Calculated properties

* ZrO2 (Pca2₁) doped with Te at 6.25% of the cation sublattice, unstressed, disorder represented by a single Zr30Te2O64 quasirandom cell: HSE06 on r2SCAN+rVV10 geometries (remark: not checked against measurements) calculated bandgap (counting any defect levels) 4.43 eV
* B4 Ga0.75Sc0.25N with 4.17% cation deficiency and 4.17% nitrogen deficiency in the form of charge-compensating vacancies, unstressed, disorder represented by a single Ga34Sc12N46 quasirandom cell: DFT-r2SCAN (remark: the same calculation in HSE06 missed its lab check) calculated bandgap (counting any defect levels) 1.77 eV
* Y-doped monoclinic ZrO2 (P21/c) with Y on 12.5% of cation sites and charge-compensating vacancies on 3.12% of O sites, unstressed, disorder represented by a single Zr28Y4O62 quasirandom cell: DFT-HSE06 (remark: not checked against measurements) calculated bandgap (counting any defect levels) 5.13 eV
* perovskite-type SrTiO3 in which zirconium replaces 1 of the titanium atoms in 4 formula units, pseudomorphic (111) film on SrRuO3, P1 symmetry: DD-PBE0 on r2SCAN+rVV10 geometries (remark: not checked against measurements; for one orientation of the dopants) calculated bandgap 3.72 eV
* antipolar Pbca-HfO2 with 6.25% of the host cations replaced by aluminum and 1.56% of the oxygen sites left vacant to compensate, ε_xx = ε_yy = 0% referred to the polar phase's (111) plane, this phase's own lowest-energy orientation, one SQS realization, Hf30Al2O63: HSE06 on r2SCAN+rVV10 geometries (remark: not checked against measurements) calculated bandgap (counting any defect levels) 5.36 eV
* In-doped polar orthorhombic ZrO2 (Pca2₁) with In on 6.25% of cation sites and charge-compensating vacancies on 1.56% of O sites, (111) film, ε_xx = ε_yy = -2%, single SQS cell (Zr30In2O63): HSE06 on r2SCAN+rVV10 geometries (remark: not checked against measurements) calculated bandgap (counting any defect levels) 4.97 eV
* monoclinic (P21/c) ZrO2 with Nb on 12.5% of the cation sites and N on 6.25% of the anion sites, stress-free, one quasi-random Zr28Nb4O60N4 cell: HSE06 on r2SCAN+rVV10 geometries (remark: not checked against measurements) calculated bandgap (counting any defect levels) 4.06 eV
* rock-salt ZnO doped with 16.7 at.% Sr (cation basis), unstressed, disorder represented by a single Zn40Sr8O48 quasirandom cell: DFT-r2SCAN (remark: the same calculation in HSE06 missed its lab check) calculated bandgap (counting any defect levels) 1.76 eV
* bilayer of GaSe-type Ga2SSe (Se-Ga-Ga-S from the bottom) on H-MoTe2 in AbA CbbC stacking, bottom-up stacking notation, uppercase anions, strained into a commensurate 1×1 cell: rev-vdW-DF2 with spin-orbit coupling (remark: not checked against measurements) calculated bandgap 0.83 eV
* Hf0.5Zr0.5O2 (Pca2₁) doped with Ge at 6.25% of the cation sublattice, uniform switching through the tetragonal structure, (001) film, ε_biax = -1%, one quasirandom Hf15Zr15Ge2O64 cell: HSE06 on r2SCAN+rVV10 geometries calculated bandgap (at the transition state) 5.72 eV
* layered hexagonal (held flat) AlN with Sc on 50% of the cation sites, with the dopants filling whole columns along c, stress-free, Al24Sc24N48 cell: DFT-r2SCAN (remark: the same calculation in HSE06 missed its lab check) calculated bandgap (counting any defect levels) 1.31 eV
* w-GaN:Gd with Gd at 8.33% of cation sites, (0001) film, ε_xx = ε_yy = -1%, single SQS cell (Ga44Gd4N48): HSE06 on r2SCAN+rVV10 geometries (remark: this method missed its lab check; 4f levels left out) calculated bandgap (counting any defect levels) 3.26 eV
* La-Ta co-doped m-ZrO2 (P21/c), 3.12 cat% La and 3.12 cat% Ta, unstressed, disorder represented by a single Zr30LaTaO64 quasirandom cell: HSE06 on r2SCAN+rVV10 geometries (remark: not checked against measurements) calculated bandgap (counting any defect levels) 5.15 eV
* Ca4Sn3O10 in P2_1/c: HSE06 on r2SCAN+rVV10 geometries (remark: the Ruddlesden-Popper cell can't hold tilts that may lower it) calculated bandgap 4.40 eV
* m-phase Hf0.5Zr0.5O2 (P21/c) with a titanium content of 6.25% of all cations, ε_xx = ε_yy = +2% referred to the polar phase's (111) plane, this phase's own lowest-energy orientation, one SQS realization, Hf15Zr15Ti2O64: HSE06 on r2SCAN+rVV10 geometries (remark: not checked against measurements) calculated bandgap (counting any defect levels) 4.87 eV
* w-GaN:La with La at 33.3% of cation sites, (0001) film, ε_xx = ε_yy = -3%, single SQS cell (Ga32La16N48): r2SCAN+rVV10 (remark: the same calculation in HSE06 missed its lab check) calculated bandgap (counting any defect levels) 1.62 eV
* Pca2_1 ZrO2:(Gd,Sc) with 6.25% Gd and 6.25% Sc on the cation sublattice and 3.12% charge-compensating V_O on the O sublattice, zero stress, single Zr28Gd2Sc2O62 SQS, lowest-energy unconstrained switching path found, 32 f.u. reversed: HSE06 on r2SCAN+rVV10 geometries (remark: a more distorted form of the stress-free polar phase is lower; 4f levels left out) calculated bandgap (at the transition state) 5.23 eV
* HfO2 with the antipolar Pbca structure, epitaxially strained to the (101) plane of the polar phase at -1% biaxial strain, in its own lowest-energy orientation: HSE06 on r2SCAN+rVV10 geometries (remark: not checked against measurements) calculated bandgap 6.07 eV
* perovskite BaSnO3, (110) film at +2% biaxial strain, space group Cmmm: r2SCAN+rVV10 (remark: not checked against measurements) calculated bandgap 1.22 eV
* wurtzite Al0.83Sc0.17N with La on 12.5% of the cation sites, stress-free, one quasi-random Al34Sc8La6N48 cell, lowest unconstrained path found for polarization reversal in 48 formula units: HSE06 on r2SCAN+rVV10 geometries calculated bandgap (at the transition state) 3.33 eV
* Hf0.5Zr0.5O2 (Pca2₁) doped with Ce at 18.8% of the cation sublattice, unstressed, disorder represented by a single Hf13Zr13Ce6O64 quasirandom cell: HSE06 on r2SCAN+rVV10 geometries (remark: not checked against measurements) calculated bandgap (counting any defect levels) 3.79 eV
* 0°-aligned MoSe2/MoSe2 bilayer (bottom layer AbA, top layer BcB), anion positions in capital letters, lowest atomic plane first: HSE06 on r2SCAN+rVV10 geometries (remark: not checked against measurements) calculated bandgap 1.75 eV
* polar orthorhombic (Pca21) Hf0.5Zr0.5O2, (111) film, ε_xx = ε_yy = -3%, single SQS cell (Hf16Zr16O64): DFT-PBEsol (remark: not checked against measurements) calculated bandgap 4.02 eV
* Hf-substituted wurtzite Al0.75Sc0.25N (cation-site fraction 18.8%) with compensating cation vacancies (cation-site fraction 6.25%), unstressed, disorder represented by a single Al24Sc12Hf9N48 quasirandom cell: HSE06 on r2SCAN+rVV10 geometries (remark: this method missed its lab check) calculated bandgap (counting any defect levels) 3.08 eV